First-principles data

Task: estimate the r²SCAN with HSE06 band edges result for a-HfSiO4 with a largely disordered CdHf metal gate, with 7 interfacial O atoms per nm² (remark: a learned potential made the glass; doubtful).
Answer: EF − Ev at the interface 4.695 eV

Q: What does r²SCAN+rVV10 give for a film of L12 Ni3Si(111) on body-centered tetragonal In(101)?
A: The interface separation energy is 2.30 J m-2, the shortest distance across the interface is 2.47 Å and the contact potential difference (CPD) is 1.12 eV.

Task: estimate the r²SCAN result for a-Al2O3 with a CrTi metal gate (remark: a learned potential made the glass).
Answer: workfunction of the detached gate metal 3.568 eV and unrelaxed W_sep 3.877 J m-2

Q: What does r²SCAN give for Pt on AlN(0001)?
A: The interfacial energy γ is 1.54 J m-2.

Task: estimate the r²SCAN+rVV10 result for P63mc CdSe(10-10) on R3m Sb2TeSe2(0001).
Answer: interface separation energy 0.31 J m-2 and shortest distance across the interface 3.19 Å

Q: What does r²SCAN+rVV10 give for the ZnPS3/arsenene vdW heterojunction?
A: The interlayer binding energy per unit area is 12.43 meV/Å², the interlayer distance d is 3.589 Å and the interface dipole (ID) is -0.113 eV.

Task: estimate the r²SCAN+rVV10 result for a film of tetragonal MgF2(110) on cubic CoSi2(110) (remark: this method missed its lab check).
Answer: out-of-plane static dielectric constant of the film 5.39

Task: estimate the HSE06 result for Sb in place of Ge or Si at the interface of SiO2 on Si0.75Ge0.25(001) (1.66×10¹⁴ per cm²) (remark: energies inside the oxide are probably several eV too high; an idealized interface; this method failed its lab check).
Answer: energy change on moving the impurity from the main interface site to the Ge site in the bulk of Si0.75Ge0.25 -0.15 eV, relative energy (substituting for Ge in atomic layer 3 of Si0.75Ge0.25, vs. main interface site) 0.00 eV and energy change on moving the impurity from the main interface site to the Si site in the bulk of SiO2 5.30 eV

Q: What does HSE06 with spin–orbit coupling give for InP/InAs0.8125P0.1875 on InP(001)?
A: The conduction-band edge of InAs0.8125P0.1875 above that of InP is -0.383 eV, the valence-band edge of InP above that of InAs0.8125P0.1875 is -0.491 eV, the calculated Eg(InP) is 1.384 eV and the calculated Eg(InAs0.8125P0.1875) is 0.511 eV.

Q: What does r²SCAN+rVV10 give for a film of monoclinic ZrO2(11-1) on tetragonal Sr3SiO5(101)?
A: The interface separation energy is 2.05 J m-2, the shortest distance across the interface is 1.99 Å and the dipole-induced potential shift at the interface is 1.79 eV.

Task: estimate the r²SCAN+rVV10 result for CuZn(110) on Nb-ended Nb2AlC(0001) (211 MAX structure).
Answer: work of interfacial separation per unit area 4.09 J m-2, metal–substrate work of adhesion Wa (not exceeding 2σ_metal) 3.23 J m-2, Young contact angle θY 0 ° and equilibrium interfacial distance d0 2.25 Å

Q: What does r²SCAN+rVV10 with HSE06 band edges give for orthorhombic MgTi2O5(001) on top of cubic Sc4C3(110)?
A: The valence-band edge of MgTi2O5 above that of Sc4C3 is -4.23 eV and the conduction-band edge of MgTi2O5 above that of Sc4C3 is -0.74 eV.

Q: What does r²SCAN+rVV10 give for a film of rhombohedral IrF3(10-14) on cubic BaSnO3(110)?
A: The interface separation energy is 2.91 J m-2, the shortest distance across the interface is 1.97 Å and the dipole-induced potential shift at the interface is 2.10 eV.

Task: estimate the r²SCAN+rVV10 result for a film of fcc Pd(110) on tetragonal MnIr(112).
Answer: interface separation energy 5.27 J m-2, shortest distance across the interface 2.66 Å and contact potential difference (CPD) 0.66 eV

Task: estimate the r²SCAN+rVV10 with HSE06 band edges result for tetragonal Ga2AsP(112) [zincblende (110)] on top of tetragonal AlGaAs2(100) [zincblende (110)], lattice match 4 (remark: not checked against measurements).
Answer: valence-band edge of Ga2AsP above that of AlGaAs2 0.08 eV and conduction-band edge of Ga2AsP above that of AlGaAs2 0.09 eV

Task: estimate the r²SCAN result for a-SiO2 with a BiNi metal gate (remark: a learned potential made the glass).
Answer: WF_eff 4.069 eV, workfunction of the detached gate metal 4.075 eV and unrelaxed W_sep 0.033 J m-2